crystal; symmetry; case; method; remark; Seebeck coefficient at 600 K and a carrier concentration of 1e+18 cm⁻³ [uV/K]; Seebeck coefficient at 600 K and a carrier concentration of 1e+19 cm⁻³ [uV/K]; Seebeck coefficient at 600 K and a carrier concentration of 1e+20 cm⁻³ [uV/K]; Seebeck coefficient at 600 K and a carrier concentration of 1e+21 cm⁻³ [uV/K]
BaHfB2O6; R-3c; holes in the valence band; HSE06 with spin–orbit coupling; -; 739; 540; 343; 152
barium niobium fluoride BaNbF7; P21/m; n-type conduction; r2SCAN with spin–orbit coupling; The electrons are so heavy that they may hop rather than move in bands, which the calculation assumes; -841; -643; -444; -244
AgLaBaTe2S; Cmcm; n-type conduction; r2SCAN with spin–orbit coupling; -; -517; -321; -143; -43
CaMg5Bi4; P-3m1; electrons; r2SCAN with spin–orbit coupling; The undoped crystal's own electrons and holes change the coefficient by 10 μV/K or more up to 10¹⁹ per cm³ at 300 K, up to 10²⁰ at 600 K and up to 10²⁰ at 900 K, and the second set's often at heavier doping and lower temperature too. Those values hang on the gap, and on giving electrons and holes the same relaxation time. r2SCAN usually makes a gap too narrow. HSE06 gives these bands no gap; -81; -109; -167; -37